DFT results

Formula & Symmetry & Case & Theory & Remark & Result \\
\hline
Be2Pb2PAs3 & C2 & - & r2SCAN & - & mean atomic volume 22.7 Å³ per atom \\
VZnCd2Ga3 & C2/m & - & HSE06 & - & mean density of states in a window of roughly ±0.4 eV centred on E_F 0.287 states/eV per atom; Hill-averaged shear modulus G_H 47.07 GPa; Young's modulus (Voigt–Reuss–Hill average) 119.8 GPa; ω_max(Γ) of the simulation cell 254.7 cm-1; polycrystalline Poisson's ratio ν (Hill average) 0.273; polycrystalline longitudinal elastic wave velocity v_l 4.544 km s⁻¹ \\
Nb4Co5Sb5 & I-4 & neutral Sb-on-Co antisite (7-fold site), 28-atom cell & PBEsol & doubtful: the moment doesn't fit the electron count, so bands are partly filled on this k-mesh & net μ_spin per cell 0.714 μ_B; maximum atom-resolved spin moment 0.141 μ_B \\
TiNbCN & P-6m2 & neutral Nb vacancy (next to 4 C and 1 N), 36-atom cell & r2SCAN+SOC & - & mean density of states in a window of roughly ±0.4 eV centred on E_F 0.376 states/eV per atom \\
SrCa2Zn5Ga4 & C2 & - & PBEsol & - & mean atomic volume 18.9 Å³ per atom \\
ilmenite-type LiNbO3 & R-3 & point defect Rh_Nb, substituted fraction x = 1/8 & DD-RSH-CAM & - & computed ε(lowest unoccupied) − ε(highest occupied) 2.919 eV; net μ_spin per cell 2 μ_B; maximum atom-resolved spin moment 1.285 μ_B \\
MnNiSe2O8 & P-3m1 & point defect V_Se^{×}, calculated in a cell of 36 atoms & r2SCAN+rVV10 & not the ground state; doubtful: the result may have an error that comes from the set-up or the analysis & maximum atom-resolved spin moment 3.312 μ_B \\
Fe2Pt2Pd5 & C2/m & (100) surface, 8.2 Å film & EAM (force field) & - & E_surf 2.19 J m-2 \\
ZrPtGe & Pnma & - & PET-OMAD-S (machine-learned potential) & - & enthalpy of formation -1.06 eV/atom \\
Sb2SSeTe & - & point defect Sn_Sb (site 4 of 6) in a sheet, substituted fraction x = 1/18 & LDA & - & computed ε(lowest unoccupied) − ε(highest occupied) 0.000 eV \\
Sr3BeN2O & P4/mmm & - & HSE06 & - & enthalpy of formation -1.36 eV/atom \\
NbRh & Pmma & (100) surface, 20.4 Å film & r2SCAN & - & workfunction 4.22 eV \\
UIr2Si2 & P4/nmm & (100) surface, 8.1 Å film & PBEsol+SOC & not the ground state & magnetic moment per atom 0.24 μ_B/atom \\
Zr3Co2PdAl3 & P31m & point defect Pd_Zr^{×}, calculated in a cell of 27 atoms & v2-sregTM & - & mean density of states in a window of roughly ±0.4 eV centred on E_F 0.666 states/eV per atom \\
CrB-type YSi & Cmcm & (001) surface, 22.8 Å film & PBEsol & - & workfunction 3.23 eV \\
HfZr2Ni4Ge2Si2 & Immm & - & r2SCAN+rVV10 & - & enthalpy of formation -0.85 eV/atom \\
HfS & I41md & (110) surface, d_slab = 11.9 Å & HSEsol & doubtful: it includes the strain energy of another functional's geometry & E_surf 1.98 J m-2 \\
BaYIn2 & P4/mmm & (110) surface, d_slab = 5.5 Å & r2SCAN & - & E_surf 0.70 J m-2 \\
CaRhAl11 & P-1 & neutral Al interstitial, 26-atom cell & PBEsol & - & mean density of states in a window of roughly ±0.4 eV centred on E_F 0.397 states/eV per atom \\
AgBr & - & (110) film, about 14 Å thick & LDA & - & conduction band minimum below the vacuum level 4.69 eV \\
Cd3Zn2Te5 & I-4m2 & (100) surface, d_slab = 6.7 Å & HSE06 & - & ionisation energy 5.66 eV \\
Hf3Ge2 & P4/mbm & point defect Co_Hf (6-fold site), 8.33% Co-doped & PBEsol+DMFT & - & maximum dynamically screened moment of a d shell in the paramagnetic state 0.291 μ_B; instantaneous d-shell moment (maximum over sites) 1.479 μ_B \\
Sr2PtH4 & I4/mmm & point defect V_H^{×} (12-fold site), 35-atom supercell, elemental reference states & PET-OMat-S (machine-learned potential) & - & formation enthalpy 0.02 eV \\
Y4Ag4SeS3Te4 & Cm & - & PBEsol & - & enthalpy of formation -1.15 eV/atom \\